Computed values

Formula & System & Functional & Remark & Result \\
\hline
pristine Ti(0001) & O atom (in CO; bonded to C, and to 3 Ti of the surface) of the adsorbed product of the step CoCp(CO)2 → Co(C5H5)(CO)* + CO*, surface coverage 0.84 nm⁻² & PBEsol ΔSCF on r²SCAN+rVV10 geometries & its lab check passed, but had no case like this; the product may have lower forms & E_B(O 1s) (E_F = 0, calibrated to one experimental line) 532.57 eV \\
o-phase Hf₀.₅Zr₀.₅O₂ with W(001) top and bottom electrodes & O atom (bonded to 1 Hf at 2.06 Å, 2 Zr at 2.20 to 2.21 Å and 1 La at 2.59 Å; bonded to the added La; 3.7 Å into the orthorhombic Hf0.5Zr0.5O2 from the electrode's outer plane that the polarization points towards) at La on Hf's site (2.4 Å into the orthorhombic Hf0.5Zr0.5O2 from the electrode's outer plane that the polarization points towards) in a stack & r²SCAN ΔSCF & atoms' shifts narrowly missed their lab check; one small model of the interface; the oxide's binding energies are probably too high & O 1s core-electron binding energy (CEBE) from the Fermi level, with one-line calibration to experiment 531.00 eV \\
Si(100)-(2×1) with every dimer capped by one OH and one H, the OH groups aligned on one side of the row & surface O atom (bonded to Si, and to Si of the adsorbate; level with the adsorbate-free surface's top heavy atom; one of 2 alike) beside the adsorbed product of the step O-H* + O-Si(SiCl3)Cl2* → (O)2Si(SiCl3)Cl* + HCl (earlier: Si2Cl6 binds at O-H and loses Cl as HCl; SiCl3 = trichlorosilyl), surface coverage 0.85 nm⁻² & r²SCAN ΔSCF on r²SCAN+rVV10 geometries & its lab check passed, but had no case like this; the surface is metastable, as it has a lower form; the product may have lower forms & BE(O 1s) relative to E_vac of the surface prior to adsorption (single-line experimental calibration) 536.16 eV \\
amorphous HfO₂ surface at a coverage of 6.7 F atoms per nm² & O atom (bonded to C, and to Hf of the surface) of intact adsorbed CO2, surface coverage 0.84 nm⁻² & HSE06 ΔSCF on r²SCAN+rVV10 geometries & its lab check passed, but had no case like this; one small patch, and a learned potential made the glass; the surface is metastable, as it has a lower form; a bond of the surface opens & BE(O 1s) relative to E_vac of the surface prior to adsorption (single-line experimental calibration) 541.36 eV; O 1s binding energy shift relative to the substrate peak 5.73 eV \\
monoclinic HfO2(010) between W(110) electrodes with 5.6 more O per nm² & O atom (bonded to 1 Hf at 2.06 Å and 3 W at 2.08 to 2.19 Å; 2.9 Å from the defect's centre; 1.3 Å outside the electrode's outer plane) at C on O's site (1.5 Å outside the electrode's outer plane) in a stack & r²SCAN ΔSCF & atoms' shifts narrowly missed their lab check; one small model of the interface; the oxide's binding energies are probably too high & O 1s core-electron binding energy (CEBE) from the Fermi level, with one-line calibration to experiment 531.48 eV \\
α-cristobalite SiO₂(101) surface with 4.9 single silanol groups per nm² & O atom (in C2H6GaO3; bonded to O and Ga; accepting an H bond from O) of the adsorbed product of the step O-GaMe2* + O3 → O-GaMe(OOOMe)* (earlier: GaMe3 binds at O-H and loses Me as CH4), surface coverage 0.61 nm⁻² & r²SCAN ΔSCF on r²SCAN+rVV10 geometries & its lab check passed, but had no case like this; the product may have lower forms & BE(O 1s) relative to E_vac of the surface prior to adsorption (single-line experimental calibration) 537.77 eV; O 1s binding energy shift relative to the substrate peak -0.20 eV; initial-state contribution to the O 1s core-level shift relative to the substrate peak 0.60 eV; O 1s final-state shift vs. the substrate line -0.80 eV \\
hydroxylated α-Al₂O₃(0001) surface with 15.3 bridging OH groups per nm² & surface O atom (bonded to 2 Al, and to Zr of the adsorbate; level with the adsorbate-free surface's top heavy atom; one of 3 alike) beside the adsorbed product of the step O-H* + (O)2ZrCl2* → (O)3ZrCl* + HCl (earlier: ZrCl4 binds at O-H and loses Cl as HCl, then the grafted group loses Cl as HCl to another O-H), surface coverage 0.73 nm⁻² & HSE06 ΔSCF on r²SCAN+rVV10 geometries & its lab check passed, but had no case like this; the product may have lower forms & BE(O 1s) relative to E_vac of the surface prior to adsorption (single-line experimental calibration) 534.23 eV; O 1s binding energy shift relative to the substrate peak 0.07 eV \\
hydroxylated hexagonal La₂O₃(0001) (10.0 OH/nm²) & surface O atom (bonded to 2 H and 2 La; donating an H bond to Cl, donating an H bond to O; 0.2 Å above the adsorbate-free surface's top heavy atom) beside intact adsorbed MoO2Cl2, surface coverage 0.83 nm⁻² & HSE06 ΔSCF on r²SCAN+rVV10 geometries & its lab check passed, but had no case like this; one of several forms of this termination; the surface is metastable, as it has a lower form; partly dissociated, with a bond stretched by over 18%; a bond of the surface opens; a little less sure, as it converged slowly & BE(O 1s) relative to E_vac of the surface prior to adsorption (single-line experimental calibration) 536.11 eV \\
non-crystalline Ta₂O₅ carrying 4.7 OH per nm² of surface & surface O atom (bonded to H and Ta, and to Ti of the adsorbate; donating an H bond to O; 1.2 Å below the adsorbate-free surface's top heavy atom) beside the adsorbed product of the step O-H* + TiCl4 → O-TiCl3* + HCl, surface coverage 0.79 nm⁻² & HSE06 ΔSCF on r²SCAN+rVV10 geometries & its lab check passed, but had no case like this; one small patch, and a learned potential made the glass; the surface is metastable, as it has a lower form; the product may have lower forms & BE(O 1s) relative to E_vac of the surface prior to adsorption (single-line experimental calibration) 536.19 eV; O 1s binding energy shift relative to the substrate peak 0.88 eV \\
clean anatase TiO₂(101) & O atom (bonded to C; one of 4 alike) of intact adsorbed Mo(CO)6, surface coverage 0.86 nm⁻² & HSE06 ΔSCF on r²SCAN+rVV10 geometries & its lab check passed, but had no case like this & BE(O 1s) relative to E_vac of the surface prior to adsorption (single-line experimental calibration) 539.57 eV; O 1s binding energy shift relative to the substrate peak 3.93 eV \\
bare TiSi₂ (001) substrate (C54 phase) & O atom (bonded to C and Si; one of 2 alike) of intact adsorbed Si(OEt)4, surface coverage 0.64 nm⁻² & RPBE ΔSCF on r²SCAN+rVV10 geometries & its lab check passed, but had no case like this; the thin slab distorts; the surface is metastable, as it has a lower form & E_B(O 1s) (E_F = 0, calibrated to one experimental line) 531.97 eV \\
Si₀.₅Ge₀.₅(100) with Si–OH and Ge–H on every dimer, alternating sides along the dimer row & surface O atom (bonded to H and Si, and to B of the adsorbate; level with the adsorbate-free surface's top heavy atom) beside intact adsorbed BF3, surface coverage 0.82 nm⁻² & r²SCAN ΔSCF on r²SCAN+rVV10 geometries & its lab check passed, but had no case like this; one random arrangement of the alloy & BE(O 1s) relative to E_vac of the surface prior to adsorption (single-line experimental calibration) 538.54 eV \\
ZrO₂(1̄11) (monoclinic, hydroxylated, 2.3 terminal OH + 2.3 bridging OH + 2.3 H₂O per nm²) & surface O atom (bonded to 3 Zr, and to Zn of the adsorbate; 1.9 Å below the adsorbate-free surface's top heavy atom) beside the adsorbed product of the step O-H* + ZnEt2 → O-ZnEt* + C2H6, surface coverage 0.75 nm⁻² & HSE06 ΔSCF on r²SCAN+rVV10 geometries & its lab check passed, but had no case like this; the product may have lower forms & BE(O 1s) relative to E_vac of the surface prior to adsorption (single-line experimental calibration) 534.39 eV; O 1s binding energy shift relative to the substrate peak -0.11 eV \\
pristine W(110) & O atom (in C5H13O2Si; bonded to C and Si, and to W of the surface; one of 2 alike) of reacted Si(nPr)(OMe)3 (split into C5H13O2Si (on W) and CH3O (on W)), surface coverage 0.67 nm⁻² & PBEsol ΔSCF on r²SCAN+rVV10 geometries & its lab check passed, but had no case like this; other products may be lower & E_B(O 1s) (E_F = 0, calibrated to one experimental line) 532.56 eV \\
(101̄0) surface of AlN with one OH group bound to each outermost aluminum atom and one hydrogen atom to each outermost nitrogen atom & surface O atom (bonded to Al, and to B of the adsorbate; 0.1 Å below the adsorbate-free surface's top heavy atom) beside intact adsorbed BCl3, surface coverage 1.08 nm⁻² & PBEsol ΔSCF on r²SCAN+rVV10 geometries & its lab check passed, but had no case like this; the surface is metastable, as it has a lower form; a bond of the surface opens & BE(O 1s) relative to E_vac of the surface prior to adsorption (single-line experimental calibration) 535.52 eV \\
hydroxylated β-Ga2O3(010), with 5.8 terminal OH and 5.8 bridging OH per nm² & surface O atom (bonded to 2 Ga, and to Ga of the adsorbate; 1.8 Å below the adsorbate-free surface's top heavy atom) beside the adsorbed product of the step O-GaEt2* + H2O → O-GaEt(OH)* + C2H6 (earlier: GaEt3 binds at O-H and loses Et as C2H6), coverage 0.73 per nm² & r²SCAN ΔSCF on r²SCAN+rVV10 geometries & its lab check passed, but had no case like this; the product may have lower forms & BE(O 1s) relative to E_vac of the surface prior to adsorption (single-line experimental calibration) 536.05 eV; O 1s binding energy shift relative to the substrate peak 0.31 eV; initial-state contribution to the O 1s core-level shift relative to the substrate peak 0.16 eV; O 1s final-state shift vs. the substrate line 0.15 eV \\
TaN(001)/a-Al₂O₃/TaN(001) MIM structure & O atom (bonded to 2 Al at 1.70 to 1.74 Å with an angle of 126°; 4.0 Å into the amorphous Al2O3 from the electrode's outer plane) in a stack & LAK ΔSCF on r²SCAN geometries & atoms' shifts narrowly missed their lab check; one small model of the interface; the stack has a lower, rebuilt form; the oxide's binding energies are probably too high & O 1s core-electron binding energy (CEBE) from the Fermi level, with one-line calibration to experiment 531.98 eV \\
bare 4H-SiC(11-20) & O atom (bonded to H and C, and to Si of the surface) of intact adsorbed EtOH, coverage 0.93 per nm² & r²SCAN ΔSCF on r²SCAN+rVV10 geometries & at best metastable, as a reacted form is lower & BE(O 1s) relative to E_vac of the surface prior to adsorption (single-line experimental calibration) 539.15 eV \\
hydroxylated (111)-oriented MgO slab with 13.1 bridged OH groups per nm² & surface O atom (bonded to H and 3 Mg, and to Zn of the adsorbate; donating an H bond to O; 0.2 Å above the adsorbate-free surface's top heavy atom) beside intact adsorbed ZnEt2, surface coverage 1.09 nm⁻² & r²SCAN ΔSCF on r²SCAN+rVV10 geometries & its lab check passed, but had no case like this & BE(O 1s) relative to E_vac of the surface prior to adsorption (single-line experimental calibration) 534.27 eV; O 1s binding energy shift relative to the substrate peak 2.04 eV; initial-state contribution to the O 1s core-level shift relative to the substrate peak 1.77 eV; O 1s final-state shift vs. the substrate line 0.27 eV \\
clean rutile SnO₂(110) & surface O atom (bonded to 2 Sn, and to Si of the adsorbate; level with the adsorbate-free surface's top heavy atom) beside reacted SiMe3Cl (split into C3H9Si (on O) and Cl (on Sn)), surface coverage 0.78 nm⁻² & PBEsol ΔSCF on r²SCAN+rVV10 geometries & its lab check passed, but had no case like this; other products may be lower & BE(O 1s) relative to E_vac of the surface prior to adsorption (single-line experimental calibration) 537.37 eV; O 1s binding energy shift relative to the substrate peak 0.54 eV \\
fluorinated wurtzite ZnO(101̄0) with 11.9 F per nm² & surface O atom (bonded to 3 Zn; 2.7 Å below the adsorbate-free surface's top heavy atom) beside intact adsorbed EtSH, surface coverage 0.75 nm⁻² & r²SCAN ΔSCF on r²SCAN+rVV10 geometries & its lab check passed, but had no case like this; the surface is metastable, as it has a lower form; a bond of the surface opens & BE(O 1s) relative to E_vac of the surface prior to adsorption (single-line experimental calibration) 536.55 eV; O 1s binding energy shift relative to the substrate peak -0.62 eV; initial-state contribution to the O 1s core-level shift relative to the substrate peak -0.86 eV; O 1s final-state shift vs. the substrate line 0.24 eV \\